First-principles data

At the r2SCAN+rVV10 level, pentahydrite (MgSO4·5H2O) shows an energy above hull of 0.0 meV/atom, a cohesive energy of 3.97 eV/atom and a density of 2.00 g/cm³. As measured, MgSO4·5H2O (P-1) has a density of 1.904 g/cm³ (pentahydrite, X-ray). According to r²SCAN, ZnSeF (C2) has an energy above hull of 117 meV/atom, a cohesive energy of 3.09 eV/atom and a density of 4.30 g/cm³.